Q: What does GGA-PBEsol give for Fe2PtNi5 (Pmm2) (+1% uniaxial strain along [001])?
A: The longest distance from Ni to its first shell of neighbours is 2.586 Å and the mean transverse strain is -0.360 %.

Q: What does GGA-PBE give for Mn5NiSnGe (Amm2) (-1% uniaxial strain along [001])?
A: The longest distance from Ni to its first shell of neighbours is 2.782 Å and the mean transverse strain is 0.282 %.

Q: What does GGA-PBEsol give for monoclinic PtPdNi₂Si₄ (Pm, monoclinic) ((001) plane strained biaxially by -1.6%)?
A: The longest distance from Ni to its first shell of neighbours is 2.808 Å and the strain normal to the (001) plane is 1.621 %.

Task: estimate the GGA-PBEsol result for PtPd2NiSi4 (Pm) (+1% biaxial strain in the (010) plane).
Answer: longest distance from Ni to its first shell of neighbours 2.837 Å and strain normal to the (010) plane -1.326 %

Task: estimate the GGA-PBE result for orthorhombic MnFe₂Pt₂Ni₇ (Pmmm, orthorhombic) (+2% axial strain in the [001] direction).
Answer: longest distance from Ni to its first shell of neighbours 2.670 Å and mean transverse strain -0.702 %

Q: What does GGA-PBEsol give for monoclinic Ni₃Te₂ (P2₁/m, monoclinic) ((001) plane strained biaxially by +0.5%)?
A: The longest distance from Ni to its first shell of neighbours is 2.685 Å and the strain normal to the (001) plane is -0.411 %.

Task: estimate the GGA-PBE result for B31 NiSi ((100) plane strained biaxially by -0.5%).
Answer: longest distance from Ni to its first shell of neighbours 2.697 Å and strain normal to the (100) plane 0.401 %

Q: What does GGA-PBE give for Mn2CoNi (Pmmm) (+0.75% biaxial strain in the (100) plane)?
A: The longest distance from Ni to its first shell of neighbours is 2.552 Å and the strain normal to the (100) plane is -0.028 %.

Task: estimate the GGA-PBEsol result for monoclinic RuPdNi₂Ge₄ (Pm, monoclinic) ((001) plane strained biaxially by -0.75%).
Answer: longest distance from Ni to its first shell of neighbours 2.604 Å and strain normal to the (001) plane 0.821 %

Task: estimate the r²SCAN result for orthorhombic NiPdGe₂ (Pmn2₁, orthorhombic).
Answer: longest distance from Ni to its first shell of neighbours 2.910 Å

Task: estimate the GGA-PBEsol result for orthorhombic Fe₂CoNi (Pmmm, orthorhombic) ((100) plane strained biaxially by +1%).
Answer: longest distance from Ni to its first shell of neighbours 2.522 Å and strain normal to the (100) plane -0.701 %

Q: What does r²SCAN give for Co7Ni (Pmm2) (-0.75% biaxial strain in the (001) plane)?
A: The longest distance from Ni to its first shell of neighbours is 2.482 Å and the strain normal to the (001) plane is 0.709 %.